Computed values

compound  system  method  remark  result
underdense amorphous InGaZnO4 of density 4.75 g/cm³  Ga atom (bonded to 4 O; 2.81 Å from the defect) at interstitial H (charge -1; as H on metal; nearest metals Ga at 1.6 Å, Ga at 2.0 Å, Ga at 2.8 Å, Zn at 3.3 Å and In at 3.4 Å)  HSE06 on r²SCAN geometries  such values missed their lab check; a learned potential made the glass; usually not the lowest form at this charge  quadrupole coupling C_Q of ⁷¹Ga -19.7 MHz
amorphous indium gallium zinc oxide with an atomic ratio of In:Ga:Zn = 2:1:1  Ga atom (with a share of the trapped electrons; neighbours O at 1.82, 1.94 and 2.02 Å; nearest metal Zn at 2.34 Å; 2.41 Å from the defect) at interstitial H (charge -1; as a hydroxyl; nearest metals Ga at 2.4 Å, In at 2.7 Å, In at 2.7 Å, In at 2.8 Å and In at 2.8 Å)  r2SCAN meta-GGA  such values missed their lab check; a learned potential made the glass; metals trap two of the electrons, and in HSE06 such forms are almost never as stable as charge +1  quadrupole coupling C_Q of ⁷¹Ga -34.7 MHz; field-gradient asymmetry η 0.46
glassy Ga2O3  Ga atom (bonded to 4 O and 1 H; to 5 O without the defect; 1.97 Å from the defect) at an O vacancy holding two H (charge 0; as two H on metals; the missing O was bonded to 4 Ga; nearest metals Ga at 1.8 Å, Ga at 2.1 Å, Ga at 2.2 Å, Ga at 2.3 Å and Ga at 3.2 Å)  LAK on r²SCAN geometries  such values missed their lab check; a learned potential made the glass  quadrupole coupling C_Q of ⁷¹Ga 15.2 MHz
amorphous indium gallium zinc oxide with an atomic ratio of In:Ga:Zn = 3:1:2  Ga atom (bonded to 4 O; 3.25 Å from the defect) at an O vacancy (charge +2; the missing O was bonded to 1 In, 1 Ga and 2 Zn; nearest metals Zn at 2.3 Å, In at 2.7 Å, Zn at 2.7 Å, Ga at 2.9 Å and Ga at 3.3 Å)  r2SCAN meta-GGA  such values missed their lab check; a learned potential made the glass  quadrupole coupling C_Q of ⁷¹Ga 11.6 MHz; field-gradient asymmetry η 0.65
amorphous indium gallium zinc oxide with an atomic ratio of In:Ga:Zn = 2:1:3  Ga atom (bonded to 5 O at 1.88 to 2.01 Å), melt-quench model no. 1, without defects  r2SCAN meta-GGA  such values missed their lab check; a learned potential made the glass  quadrupole coupling C_Q of ⁷¹Ga 22.0 MHz; field-gradient asymmetry η 0.17
amorphous Ga-Zn-O with Ga:Zn = 1:1  Ga atom (bonded to 4 O; to 5 O without the defect; 3.51 Å from the defect) at an O vacancy holding one H (charge +1; as H on metal; the missing O was bonded to 1 Ga and 3 Zn; nearest metals Zn at 1.7 Å, Zn at 1.8 Å, Zn at 2.6 Å, Ga at 3.2 Å and Ga at 3.2 Å)  HSE06 on r²SCAN geometries  such values missed their lab check; a learned potential made the glass; includes a lasting rearrangement of the glass  quadrupole coupling C_Q of ⁷¹Ga -22.7 MHz
amorphous In-Ga-O with In:Ga = 1:5  Ga atom (bonded to 4 O; 3.80 Å from the defect) at an O vacancy (charge +2; the missing O was bonded to 1 In and 2 Ga; nearest metals Ga at 2.0 Å, In at 2.4 Å, Ga at 2.5 Å, Ga at 3.4 Å and Ga at 3.7 Å)  HSE06 on r²SCAN geometries  such values missed their lab check; a learned potential made the glass; the structure isn't a minimum in HSE06; includes a lasting rearrangement of the glass  quadrupole coupling C_Q of ⁷¹Ga 28.6 MHz
amorphous indium gallium zinc oxide with an atomic ratio of In:Ga:Zn = 3:2:1  Ga atom (bonded to 4 O; 3.39 Å from the defect) at an O vacancy (charge 0; the missing O was bonded to 2 In and 1 Zn; nearest metals In at 1.6 Å, In at 2.3 Å, Ga at 2.8 Å, Zn at 2.9 Å and Ga at 3.4 Å)  r2SCAN meta-GGA  such values missed their lab check; a learned potential made the glass  quadrupole coupling C_Q of ⁷¹Ga 8.8 MHz; field-gradient asymmetry η 0.48
amorphous In-Ga-O with In:Ga = 1:2  Ga atom (bonded to 5 O; 3.75 Å from the defect) at interstitial H (charge -1; as H on metal; nearest metals In at 1.9 Å, In at 1.9 Å, Ga at 2.7 Å, Ga at 2.8 Å and Ga at 3.3 Å)  HSE06 on r²SCAN geometries  such values missed their lab check; a learned potential made the glass; usually not the lowest form at this charge  quadrupole coupling C_Q of ⁷¹Ga 23.9 MHz
amorphous In-Ga-Zn oxide (In:Ga:Zn = 1:3:6)  Ga atom (bonded to 5 O at 1.88 to 2.05 Å), defect-free, quenched sample 2  r2SCAN meta-GGA  such values missed their lab check; a learned potential made the glass  quadrupole coupling C_Q of ⁷¹Ga 17.5 MHz; field-gradient asymmetry η 0.44
amorphous indium gallium zinc oxide with an atomic ratio of In:Ga:Zn = 3:1:1  Ga atom (bonded to 4 O; 3.38 Å from the defect) at interstitial H (charge +1; as a hydroxyl; nearest metals In at 2.4 Å, In at 2.8 Å, Zn at 2.8 Å, In at 2.8 Å and In at 2.9 Å)  HSE06 on r²SCAN geometries  such values missed their lab check; a learned potential made the glass  quadrupole coupling C_Q of ⁷¹Ga 24.0 MHz
amorphous In-Ga-O with In:Ga = 1:1  Ga atom (bonded to 5 O at 1.89 to 2.12 Å), melt-quench model no. 2, without defects  r²SCAN with semicore states  such values missed their lab check; a learned potential made the glass  quadrupole coupling C_Q of ⁷¹Ga -16.0 MHz
amorphous In-Ga-O with In:Ga = 3:1  Ga atom (bonded to 4 O; to 5 O without the defect; 3.62 Å from the defect) at an O vacancy (charge 0; the missing O was bonded to 4 In; nearest metals In at 1.8 Å, In at 2.2 Å, In at 2.3 Å, In at 2.4 Å and Ga at 3.6 Å)  LAK on r²SCAN geometries  such values missed their lab check; a learned potential made the glass  quadrupole coupling C_Q of ⁷¹Ga 18.3 MHz
amorphous In-Ga-O with In:Ga = 2:1  Ga atom (bonded to 5 O; 2.42 Å from the defect) at interstitial H (charge -1; as a hydroxyl; nearest metals Ga at 2.4 Å, In at 2.6 Å, In at 2.6 Å, Ga at 2.8 Å and In at 2.9 Å)  r2SCAN meta-GGA  such values missed their lab check; a learned potential made the glass; metals trap two of the electrons, and in HSE06 such forms are almost never as stable as charge +1  quadrupole coupling C_Q of ⁷¹Ga -5.7 MHz; field-gradient asymmetry η 0.80
amorphous In-Ga-Zn oxide (In:Ga:Zn = 1:1:2)  Ga atom (with a share of the trapped electrons; neighbours O at 1.90, 1.93 and 2.14 Å; nearest metal Ga at 2.55 Å; 1.46 Å from the defect) at an O vacancy (charge 0; the missing O was bonded to 2 Ga and 1 Zn; nearest metals Ga at 1.5 Å, Ga at 1.8 Å, Ga at 3.2 Å, Zn at 3.3 Å and Zn at 3.4 Å)  r2SCAN meta-GGA  such values missed their lab check; a learned potential made the glass; includes a lasting rearrangement of the glass; the sign means little, as η is near 1  quadrupole coupling C_Q of ⁷¹Ga 21.7 MHz; field-gradient asymmetry η 0.98
amorphous Ga-Zn oxide (Ga:Zn = 5:1)  Ga atom (bonded to 5 O; to 4 O without the defect; 3.53 Å from the defect) at an O vacancy holding two H (charge 0; as two H on metals; the missing O was bonded to 3 Ga; nearest metals Ga at 1.6 Å, Ga at 2.0 Å, Ga at 2.1 Å, Ga at 3.5 Å and Ga at 3.5 Å)  LAK on r²SCAN geometries  such values missed their lab check; a learned potential made the glass; the sign means little, as η is near 1  quadrupole coupling C_Q of ⁷¹Ga 6.3 MHz
amorphous indium gallium zinc oxide with an atomic ratio of In:Ga:Zn = 1:1:4  Ga atom (with a share of the trapped electrons; neighbours O at 1.88, 1.90 and 1.92 Å; nearest metal In at 2.58 Å; 1.55 Å from the defect) at an O vacancy holding one H (charge -1; as H on metal; the missing O was bonded to 1 In and 3 Zn; nearest metals Ga at 1.5 Å, In at 1.8 Å, Zn at 2.5 Å, Zn at 2.6 Å and Zn at 3.3 Å)  HSE06 on r²SCAN geometries  such values missed their lab check; a learned potential made the glass; metals trap two of the electrons, and in HSE06 such forms are almost never as stable as charge +1  quadrupole coupling C_Q of ⁷¹Ga -22.7 MHz; field-gradient asymmetry η 0.72
amorphous indium gallium zinc oxide with an atomic ratio of In:Ga:Zn = 10:1:1  Ga atom (bonded to 4 O; 2.90 Å from the defect) at interstitial H (charge +1; as a hydroxyl; nearest metals In at 2.6 Å, In at 2.7 Å, In at 2.7 Å, Ga at 2.9 Å and In at 3.0 Å)  r2SCAN meta-GGA  such values missed their lab check; a learned potential made the glass; the sign means little, as η is near 1  quadrupole coupling C_Q of ⁷¹Ga 14.8 MHz; field-gradient asymmetry η 0.99
amorphous indium gallium zinc oxide with an atomic ratio of In:Ga:Zn = 4:1:1  Ga atom (bonded to 4 O; to 5 O without the defect; 2.79 Å from the defect) at an O vacancy (charge +2; the missing O was bonded to 2 In and 2 Ga; nearest metals Ga at 2.2 Å, In at 2.3 Å, In at 2.5 Å, Ga at 2.8 Å and Zn at 3.3 Å)  r2SCAN meta-GGA  such values missed their lab check; a learned potential made the glass; includes a lasting rearrangement of the glass  quadrupole coupling C_Q of ⁷¹Ga 23.1 MHz; field-gradient asymmetry η 0.81
amorphous indium gallium zinc oxide with an atomic ratio of In:Ga:Zn = 1:3:2  Ga atom (bonded to 4 O; 2.78 Å from the defect) at an O vacancy (charge +2; the missing O was bonded to 1 Ga and 2 Zn; nearest metals Zn at 2.4 Å, Zn at 2.6 Å, Ga at 2.8 Å, Ga at 3.4 Å and Ga at 3.4 Å)  HSE06 on r²SCAN geometries  such values missed their lab check; a learned potential made the glass  quadrupole coupling C_Q of ⁷¹Ga 33.7 MHz
amorphous Ga-Zn-O with Ga:Zn = 1:5  Ga atom (bonded to 4 O at 1.80 to 1.87 Å) (the lower in coupling of 2 such), melt-quench model no. 1, without defects  r2SCAN meta-GGA  such values missed their lab check; a learned potential made the glass  quadrupole coupling C_Q of ⁷¹Ga 11.6 MHz; field-gradient asymmetry η 0.71